Simulation summary

In2GaAlN4 in I-4, Si substituting for In (site 2 of 2), 1 in 8 / PBEsol / lattice parameter a 4.693 angstrom / lattice parameter c 9.209 angstrom / mean distance between the dopant and its 4 nearest neighbours 1.815 angstrom / change in cell volume per atom -2.348 %
Cu2 Ni1 in Immm, No. 71, (100) slab, 3.7 Å thick layer / r²SCAN (remark: doubtful: it includes the strain energy of another functional's geometry) / E_surf 2.08 J m-2
In3 Lu1 in Pm-3m, No. 221, (111) slab, 10.4 Å thick layer / PBEsol (remark: doubtful) / density of states within about 0.2 eV of the Fermi energy 0.486 states/eV per atom
TaTi3Zn2Si2 in Fmm2 / MACE-MPA-0 (machine-learned potential) / isotropic shear modulus μ (Hill approximation) 60.70 GPa / Hill Young's modulus EH 161.0 GPa / highest Gamma-point phonon wavenumber of the calculated cell 331.1 cm⁻¹ / energy of mixing ΔE_mix (reference states: Ti2ZnSi and Ta2ZnSi, both in space group Pmmm) -13.17 meV per atom
hexagonal lanthanum oxysulfide in P-3m1, No. 164, (10-11) slab, 12.4 Å thick layer / r²SCAN / calculated smallest valence-to-conduction band gap at the same k-point 3.344 eV
Ge2 Si9 Sn1 in Fmm2, No. 42 / GFN1-xTB (tight binding) / isotropic shear modulus μ (Hill approximation) 29.95 GPa / Hill Young's modulus EH 79.44 GPa / highest Gamma-point phonon wavenumber of the calculated cell 460.7 cm⁻¹ / energy of mixing ΔE_mix (reference states: SnSi3 and Si3Ge, both in space group Fmm2) -31.23 meV per atom / Poisson's ratio (Hill) 0.326 / Vickers hardness (empirical model) 4.523 GPa
Ni9Al2Ge in P-3m1 / SevenNet-l3i5 (machine-learned potential) / c44 66.44 GPa / Poisson's ratio (Hill) 0.329 / longitudinal acoustic velocity (polycrystalline average) 6.093 km/s / vt (polycrystal) 3.077 km/s / θD from the mean sound velocity 457.9 K
EuAg3Au2 in Cmmm / PBEsol / ρ 11.89 g/cm³ / ⟨dNN⟩ 2.841 angstrom / lattice parameter a 5.552 angstrom / b-axis lattice constant 9.551 angstrom / lattice parameter c 4.580 angstrom / avg. distance from Au to its 6 NNs 2.778 angstrom